{"formula": "In3AlN3As", "sg": "Pm", "xc": "PBEsol", "density of states within about 0.4 eV of the Fermi level [states/eV per atom]": 0.152}